r2SCAN meta-GGA run on Sr2Ni2Zn in C2/c finished: unscreened plasma energy of free electrons = 3.10 eV, least unscreened plasma energy over polarisations = 2.77 eV, lowest plasmon = 5.97 eV, plasmonic quality −ε1/ε2 at 633 nm = 0.41, sunlight absorbed by an opaque piece = 42 %, daylight through a 10 nm film = 37 %